* BaCdInBi2 [P6_3/mmc], (10-14) facet: r2SCAN+rVV10 workfunction 4.05 eV
* LiMg2VNi2 [I4_1/amd], double counting: fixed, bands: pbesol, kelvin: 600: PBEsol+DMFT at 600 K with a fixed double counting, paramagnetic band gap of the paramagnetic state from DMFT 0.0 eV, DMFT quasiparticle mass enhancement m*/m_b 1.47, Sommerfeld coefficient γ per formula unit from DMFT 16.8 mJ/(mol K²), max. long-lived local moment m_z (DMFT, PM phase) 0.76 Bohr magnetons, maximum root-mean-square z component of the instantaneous local moment in DMFT 2.13 Bohr magnetons
* D019 ZrNi3: DFT-r2SCAN theoretical density 8.65 g cm⁻³, energy above the convex hull of competing phases -32 meV/atom, cohesive energy E_c 5.35 eV/atom, density of states at the Fermi level 0.33 per eV per atom; vs lab value: density 8.3 g/cm³
* Fe2Ti4N3 [P4/mmm]: DFT-PBEsol formation energy from the elements -1.38 eV/atom
* BeB2O4 [I-42d], (101) facet: DFT-r2SCAN (remark: may be polar) surface energy per unit area 1.70 J/m2
* rock-salt ThGe: DFT-HSE06 bulk modulus calculated with the HSE06 hybrid functional 93 GPa, shear modulus calculated with the HSE06 hybrid functional 50 GPa, Young's modulus calculated with HSE06 127 GPa
* Ba2HfReN5 [Pnma]: PET-MAD, harmonic, on a structure that the potential relaxed and DFT didn't lowest Γ-point optical phonon frequency from a machine-learned potential (negative if imaginary) 42 1/cm, highest Γ-point phonon frequency without LO-TO splitting (machine-learning potential) 1249 1/cm, lowest cell-doubling zone-boundary phonon frequency (MLIP, imaginary modes shown as negative) 27 1/cm, largest imaginary phonon frequency from a machine-learning potential (given as negative, 0 if none) 0 1/cm, MLIP maximum phonon frequency 1251 1/cm, average vibrational frequency calculated with a machine-learned force field 335 1/cm
* MgMn2Rh2P4 [P21/m]: DFT-r2SCAN (remark: the magnetic order is undecided) magnetization M 0.40 Bohr magnetons per atom
* ZnSn2Sb2 [I4_1/amd], start: HSE06: G₀W₀@HSE06 with spin-orbit coupling energy margin of the topological classification (G0W0) 0.18 eV, signed inversion gap at the G0W0 level (negative when bands are inverted) -0.26 eV, persistent inversion energy in the single-shot GW approximation 0.00 eV
* PdPtAl4 [P4/mmm]: DFT-r2SCAN magnetization M 0.00 Bohr magnetons per atom
* Pt7Al3O6 [P-3m1]: DFT-r2SCAN formation energy from the elements -1.61 eV/atom
* BeMoO4 [I-4]: DFT-r2SCAN atomic volume 19.1 Å^3/atom